DFT results

| crystal | case | method | distance from the Be atom to its nearest neighbour, O (charge +3) [Å] | displacement of the Be atom from the lattice site (charge +3) [Å] | distance from the Be atom to its nearest neighbour, O (charge +2) [Å] | displacement of the Be atom from the lattice site (charge +2) [Å] | distance from the Be atom to its nearest neighbour, O (charge 0) [Å] | displacement of the Be atom from the lattice site (charge 0) [Å] |
|---|---|---|---|---|---|---|---|---|
| zircon (ZrSiO4) | Be at the Zr position (Be_Zr) | DD-RSH-CAM | 1.55 | 1.24 | 1.55 | 1.20 | 1.55 | 1.27 |